DFT results

According to HSE06 ΔSCF on r2SCAN+rVV10 geometries, a Cr atom (bonded to 6 C) of intact adsorbed Cr(CO)6 on hydroxylated monoclinic HfO2(-111) surface (2.3 terminal OH/nm², 2.3 bridging OH/nm²) (areal coverage of 0.76 per square nanometer) (remark: not checked against measurements; a bond of the surface opens; less sure for a transition metal in a compound) has a Cr 2p3/2 CLS relative to Cr coordinated to 6 C in an isolated Cr(CO)6 molecule of -1.62 eV. According to RPBE ΔSCF on r2SCAN+rVV10 geometries, a Cr atom (bonded to 6 C) of intact adsorbed Cr(CO)6 on clean NiSi(010) surface (indexed in Pnma with b as the shortest axis) (areal coverage of 0.89 per square nanometer) (remark: not checked against measurements; the thin slab distorts; the surface is metastable, as it has a lower form; at best metastable, as a reacted form is lower; less sure for a transition metal in a compound) has a work-function-corrected Cr 2p3/2 binding energy shift vs. Cr with 6 bonded C neighbours in Cr(CO)6 vapour (Φ of the adsorbate-free surface added) of -2.55 eV.